Formula; Space group; Method; Result
GeMn2Rh; F-43m, No. 216; r2SCAN; "interband contribution to ε2 at 0.5 eV 36; interband contribution to ε2 at 0.75 eV 26; interband contribution to ε2 at 1 eV 18; interband contribution to ε2 at 1.25 eV 16; interband contribution to ε2 at 1.5 eV 17; interband contribution to ε2 at 2 eV 14"
AuCa2NSr; P4/mmm, No. 123; r2SCAN; "interband contribution to ε2 at 3 eV 4.8; interband contribution to ε2 at 5 eV 5.5"
C3Nb2Ti; C2/m, No. 12; r2SCAN; "interband contribution to ε2 at 0.5 eV 42; interband contribution to ε2 at 0.75 eV 17; interband contribution to ε2 at 1 eV 9.7; interband contribution to ε2 at 1.25 eV 7.9; interband contribution to ε2 at 1.5 eV 8.2; interband contribution to ε2 at 2 eV 9.4"
Mo2NbV; Pmma, No. 51; r2SCAN; "interband contribution to ε2 at 0.5 eV 85; interband contribution to ε2 at 0.75 eV 53; interband contribution to ε2 at 1 eV 37; interband contribution to ε2 at 1.25 eV 33; interband contribution to ε2 at 1.5 eV 30; interband contribution to ε2 at 2 eV 26"
ScZnZr; I4mm, No. 107; r2SCAN; "interband contribution to ε2 at 3 eV 12; interband contribution to ε2 at 5 eV 5.9"
TiV8Mo3; P3m1; r2SCAN; "interband contribution to ε2 at 3 eV 21; interband contribution to ε2 at 5 eV 12"
BaBe13; Fm-3c, No. 226; r2SCAN; "interband contribution to ε2 at 3 eV 14; interband contribution to ε2 at 5 eV 8.7"
Th3Au4; R-3; r2SCAN; "interband contribution to ε2 at 3 eV 7.5; interband contribution to ε2 at 5 eV 7.7"
ErSn2Zn; P4/nmm, No. 129; r2SCAN; "interband contribution to ε2 at 0.5 eV 81; interband contribution to ε2 at 0.75 eV 33; interband contribution to ε2 at 1 eV 21; interband contribution to ε2 at 1.25 eV 16; interband contribution to ε2 at 1.5 eV 18; interband contribution to ε2 at 2 eV 25"
AlNi6Ta; P4/mmm, No. 123; r2SCAN; "interband contribution to ε2 at 0.5 eV 5.6; interband contribution to ε2 at 0.75 eV 16; interband contribution to ε2 at 1 eV 62; interband contribution to ε2 at 1.25 eV 63; interband contribution to ε2 at 1.5 eV 50; interband contribution to ε2 at 2 eV 34"
CuPd4Sc2Sn; R-3m, No. 166; r2SCAN; "interband contribution to ε2 at 0.5 eV 66; interband contribution to ε2 at 0.75 eV 39; interband contribution to ε2 at 1 eV 35; interband contribution to ε2 at 1.25 eV 24; interband contribution to ε2 at 1.5 eV 16; interband contribution to ε2 at 2 eV 8.4"
Au3GePd4; I4/mmm, No. 139; r2SCAN; "interband contribution to ε2 at 0.5 eV 63; interband contribution to ε2 at 0.75 eV 46; interband contribution to ε2 at 1 eV 44; interband contribution to ε2 at 1.25 eV 34; interband contribution to ε2 at 1.5 eV 23; interband contribution to ε2 at 2 eV 17"